Calculated properties

| compound | system | method | remark | most stable defect charge state with the Fermi energy at the valence-band maximum of GaAs [e] | lowest-energy charge state with the Fermi level at the GaAs CBM [e] |
|---|---|---|---|---|---|
| O_i near the Al₂O₃/GaAs(001) interface with Ga termination | 8.1 Å into the GaAs from interface 2, the lower cation-terminated (001) face of GaAs against Al2O3, bonded to 1 As + 1 Ga at charge 0, bonded to 4 Ga at charge -2 | HSE06 | one site in one model; shallow levels aren't counted | 0.00 | -2 |